DFT results

Th2NiAs2Po4 (Amm2); r2SCAN+rVV10, from the optical spectrum; plasma energy of the free electrons: 6.01 eV
LiRuCuSi (R-3m); r2SCAN; net moment: 0.00 μB/atom